Computed values

At the r2SCAN+rVV10 level, C at the Te position in α-Sb2Te3 (Wyckoff position 6c, coordinated by 3 Sb at an average distance of 3.00 Å) shows a distance from the C atom to its nearest neighbour, Sb (charge -2) of 2.13 Å and a displacement of the C atom from the lattice site (charge -2) of 0.84 Å.